Simulation summary

| Formula | Symmetry | Theory | Result |
|---|---|---|---|
| monoclinic Am(OH)$_2$Cl | P2$_1$/m, #11 | r²SCAN | hole mass (along b) 31 m_e; hole mass (along c) 41 m_e |
| hexagonal Zr$_3$Cu$_2$AuAl$_3$ | P$\bar{6}$2m, #189 | r²SCAN | plasma frequency 1.54 eV; rms Fermi velocity 2.27 ×10⁵ m/s; resistivity times mean free path 51.4 ×10⁻¹⁶ Ω m²; lowest plasma frequency 1.29 eV; highest plasma frequency 1.94 eV; resistivity times mean free path along best axis 33.9 ×10⁻¹⁶ Ω m² |